Computed values

La2Y3ScSe9 [P3m1]; MS1 (remark: doubtful); mean electron mass 0.79 m_e
Hg4SnS4Te [R3m]; rev-vdW-DF2; volume 23.7 Å³/atom
C4H6N2Te4 [P-1], at 1 GPa; HSE06+D3; calculated smallest direct gap 1.385 eV
TiMoCo3Al3 [P-4m2]; hybrid DFT (HSE06); calculated band gap 0.00 eV